compound, symmetry, functional, result
TlMnGaSe₃, P2₁/m, r²SCAN+rVV10, average Bader volume of Tl 32.2 Å3; average Bader volume of Mn 13.3 Å3; average Bader volume of Ga 13.9 Å3; average Bader volume of Se 32.1 Å3
Ta2VPd8, C2/m, r2SCAN, ΔE_f -0.4 eV atom⁻¹
NiRhSn₂, Pmc2₁, r2SCAN, theoretical E_gap 0.0 eV
Tm₅Pd₂In₄, Pbam, r2SCAN, rigidity modulus 40.5 GPa; Young's modulus (Y) 103 GPa; Poisson's ratio σ 0.28; mass density 9.85 g/cc; bulk modulus 76.9 GPa; universal elastic anisotropy (A_U) 0.41
C12H16N6NiO2S2, P-1, r²SCAN+rVV10 shifted to the HSE06 gap, lowest photon energy with direct absorption coefficient α_dir ≥ 1 μm⁻¹ 3.33 eV; theoretical excess of the optical onset over the energy gap 0.10 eV; lowest photon energy with direct absorption coefficient α_dir ≥ 10 μm⁻¹ 4.87 eV; direct contribution to the absorption coefficient at 589 nm 0.00 per μm; photovoltaic efficiency limit of a 0.5 μm film from direct optical transitions 1.9 %
IrZn15, P-6m2, r2SCAN, average Bader volume of Ir 20.2 Å3; average Bader volume of Zn 13.5 Å3
Li2HgO2, I4/mmm, r2SCAN, theoretical direct gap E_g^dir 1.42 eV; theoretical band gap including spin-orbit coupling 1.34 eV
Bi₂Fe₂Al₂O₉, Pbam, r²SCAN+U, bulk modulus B_0 101 GPa
Na₂In₂B₂P₄O₁₆(OH)₂, P2₁/c, r2SCAN, main component V_zz of the EFG tensor at Na -0.50 ×10²¹ V/m²; EFG asymmetry parameter η at the Na site 0.37; Na quadrupolar coupling constant C_Q (absolute value) 1.26 MHz; maximum sodium nuclear quadrupole resonance (NQR) frequency 0.646 MHz; main component V_zz of the EFG tensor at In 1.14 ×10²¹ V/m²; EFG asymmetry parameter η at the In site 1
Rb₅AsS₄Cl₂, Amm2, r²SCAN+rVV10 shifted to the HSE06 gap, lowest photon energy with direct absorption coefficient α_dir ≥ 1 μm⁻¹ 3.85 eV; theoretical excess of the optical onset over the energy gap 0.48 eV; lowest photon energy with direct absorption coefficient α_dir ≥ 10 μm⁻¹ 4.34 eV; direct contribution to the absorption coefficient at 589 nm 0.00 per μm; photovoltaic efficiency limit of a 0.5 μm film from direct optical transitions 0.5 %
Sc₂GaSi, P2₁/m, r2SCAN, optical absorption per unit volume of a small spherical particle in water between 400 and 700 nm 15 μm²/μm³; optical absorption per unit volume of a small spherical particle in water between 700 and 1350 nm 8.1 μm²/μm³
Na₂AuZn₃, R-3m, r2SCAN, interband imaginary permittivity ε″ at 3 eV 4.5; interband imaginary permittivity ε″ at 5 eV 2.3